DFT results

When the etch step (*O)3SiF + H(g) → (*O)2SiHF + *O• (H• breaking the Si-O back bond, from the Si side) on α-cristobalite SiO2(101) with 4.9 F per nm² (1.63 nm² cell) is calculated with r²SCAN+rVV10 (remark: not checked against measurements), the pre-reaction adsorption energy (negative = favorable) is -0.08 eV. We ran DD-r²SCAN on a complex of substitutional F on the O site and substitutional Lu on the Hf site in monoclinic HfO2 (3-coordinate O site, mean O–Hf bond length 2.08 Å, spin-only moments 0 μB (charge 0) and 1 μB (charge -1)) (remark: depends on the cell's size; the host also self-traps holes; such values missed their lab check) and found that its emission FWHM at 0 K for hole capture in charge state -1 is 0.56 eV. We ran TASK on oxygen vacancy near the GeO2/Ge(001) interface (a-GeO2 side, 0.4 Å from interface 1, site with 2 Ge nearest neighbors) (remark: one site in one model; not converged with the cell's size; the same calculation in HSE06 missed its lab check) and found that its effective U for charge state +1 is -0.21 eV. When a C atom (in C4H10AlO; bonded to 3 H and Al) of the adsorbed product of the step AlMe2(OiPr) → AlMe(OiPr)* + Me* on bare wurtzite ZnO(10-10) (coverage 0.75 per nm²) is calculated with HSE06 ΔSCF on r²SCAN+rVV10 geometries (remark: its lab check passed, but had no case like this; the product may have lower forms), the C 1s core ionization energy (relative to the vacuum level of the surface with no adsorbate, calibrated using one experimental peak) is 288.70 eV. When a free-standing (101) film of 6 cation layers cut from tetragonal (P42/nmc) Hf0.5Zr0.5O2 (indexed on a 3.6 × 3.6 × 5.2 Å cell, Hf and Zr in alternate planes, with 2 H2O taken up on each face, doped with 2 N for O and 1 O vacancy per 45 Å² cell, dopants in the second cation layer at the face with the higher vacuum level before doping) is calculated with r²SCAN+rVV10 (remark: not checked against measurements; includes a lasting rearrangement of the host), the mean cation CN of N is 4, the average length of the bonds formed by nitrogen is 2.145 Å, the mean N Bader charge is -1.71 e, the minimum N–oxygen vacancy separation is 2.32 Å, the closest N···N contact distance is 2.72 Å and the shortest distance from O vacancy to N is 3.43 Å. When the reaction Si3H8* → SiH3SiH2* + SiH3* on Si-terminated HfSi(210) (axes b < c < a) is calculated with RPBE//rev-vdW-DF2 (remark: an adsorbate has partly split), the activation barrier relative to the adsorbed reactant is 0.11 eV. When the reaction Rh(EtCp)(cod)* + H* → Rh(cod)* + EtCpH* on Rh(111) precovered with 10.2 H per nm² (1.57 nm² cell, EtCpH: 1-ethylcyclopentadiene, cod: 1,5-cyclooctadiene) is calculated with harmonic transition-state theory on rev-vdW-DF2 (remark: this method missed its lab check on clean surfaces' barriers; the barrier may be too high, as the path starts above the reactants' lowest state; the path may rise further; a lower path may have been missed; only an estimate, as no saddle converged; may be too fast, as any rise to the separated fragments isn't counted), the log₁₀(k1/s⁻¹), forward step, per site with θ = 1 for each adsorbed reactant, T = 200 °C is 0.0, the log₁₀(k1/s⁻¹), forward step, per site with θ = 1 for each adsorbed reactant, T = 300 °C is 2.3 and the log₁₀(k1/s⁻¹), forward step, per site with θ = 1 for each adsorbed reactant, T = 400 °C is 3.9. We ran r²SCAN+rVV10 on a (010)-cut slab of θ-Al2O3 (C2/m) with 12 cationic layers and vacuum on both sides (orientation given in the axes of a 11.8 × 2.9 × 5.6 Å cell, both faces clean) (remark: not checked against measurements) and found that its ⟨q_Bader⟩ of cations in cation layer 1 (surface layer = 1, average of both faces) is 2.49 e, its ⟨q_Bader⟩ of cations in cation layer 2 (surface layer = 1, average of both faces) is 2.49 e, its ⟨q_Bader⟩ of cations in cation layer 3 (surface layer = 1, average of both faces) is 2.51 e, its ⟨q_Bader⟩ of cations in cation layer 4 (surface layer = 1, average of both faces) is 2.50 e, its ⟨q_Bader⟩ of cations in cation layer 5 (surface layer = 1, average of both faces) is 2.50 e and its ⟨q_Bader⟩ of cations in cation layer 6 (surface layer = 1, average of both faces) is 2.50 e.